Simulation summary

CaMnFeO4 in Pnma, #62 | r²SCAN+U | calculated band-gap energy: 0.97 eV
Ti4Pb2C3 in P-3m1, #164 | r2SCAN | E_f: -0.69 eV atom⁻¹
Ca6Ti5O14H3(OH) in Pm, #6, spin polarization neglected | r²SCAN+U | E_f: -2.87 eV atom⁻¹
Zr3SbO8 in P1, #1, (21-1) surface | r2SCAN | specific surface energy: 0.91 J m-2